{"compound": "gas-phase dissociative ionization e⁻ + ReMe → Re + CH3⁺ + 2 e⁻", "method": "CCSD(T)//ωB97X-D3(BJ)", "remark": "not checked against measurements", "E_th (thermochemical, 0 K) [eV]": 11.73}
{"compound": "α-cristobalite SiO2(101) with 4.9 NH2 per nm²", "system": "band of the antisymmetric N-H stretch of NH2 bonded to Hf and Si (one mode per cell) at the reacting site after the step N-H* + HfCl4 → N-HfCl3* + HCl, 1.6 nm² cell", "method": "r²SCAN+rVV10", "remark": "one of several forms of this termination; the product may have lower forms", "average bond length for the stretching mode [Å]": 1.020, "Cartesian interatomic force constant along the bond [eV/Å²]": 39.3}
{"compound": "(Mg, Ti)-codoped w-Al0.67Sc0.33N with Mg on 2.08% and Ti on 2.08% of cation sites", "system": "stress-free, one quasi-random Al30Sc16TiMgN48 cell", "method": "DFT-PBEsol", "remark": "the same calculation in HSE06 missed its lab check", "calculated energy gap (counting any defect levels) [eV]": 2.90}
{"compound": "amorphous In-Ga-Zn-O (In:Ga:Zn = 5:1:6)", "system": "O atom (bonded to 3 In and 1 Zn at 2.00 to 2.27 Å), defect-free, quenched sample 1", "method": "DFT-r2SCAN", "remark": "such values missed their lab check; a learned potential made the glass", "¹⁷O quadrupole coupling C_Q (eQV_zz/h) [MHz]": 1.75, "asymmetry parameter of the nuclear quadrupole interaction": 0.54}
{"compound": "amorphous In-Ga-Zn-O (In:Ga:Zn = 1:2:1)", "system": "Zn atom (bonded to 4 O at 1.93 to 2.10 Å), defect-free, quenched sample 3", "method": "HSE06 on r²SCAN geometries", "remark": "such values missed their lab check; a learned potential made the glass", "C_Q(⁶⁷Zn) [MHz]": 21.6}
{"compound": "gaseous InCl3(NMe3)", "system": "name: trichloro(trimethylamine)indium", "method": "ωB97M-V//ωB97X-D3(BJ)", "contribution of nitrogen 2p atomic orbitals to the molecular orbital that loses an electron on vertical ionization [%]": 43, "contribution of chlorine 3p atomic orbitals to the molecular orbital that loses an electron on vertical ionization [%]": 32, "contribution of hydrogen 1s atomic orbitals to the molecular orbital that loses an electron on vertical ionization [%]": 14, "contribution of carbon 2p atomic orbitals to the molecular orbital that loses an electron on vertical ionization [%]": 7, "r_rms of the orbital vacated on vertical ionisation [Å]": 2.3}
{"compound": "the reaction B2* → 2 B* on Al/Rh-terminated RhAl(110)", "method": "RPBE//rev-vdW-DF2", "remark": "the barrier may be too low, as DFT didn't follow the whole path", "forward activation barrier from the adsorbed reactant [eV]": 0.83}
{"compound": "single interstitial K atom in a-Ru50Ta50", "system": "relaxed from the largest voids, mean over sites", "method": "DFT-r2SCAN", "remark": "a learned potential made the glass", "net atomic charge of K from Bader analysis, saddle point of the easiest hop [e]": 0.42, "Bader volume of K at the transition state of the easiest hop [Å3]": 12.9, "magnetic moment of K at the saddle point of the lowest-barrier hop [Bohr magnetons]": 0.0, "distance between K and the closest neighboring atom at the saddle point of the lowest-barrier jump [Å]": 2.51}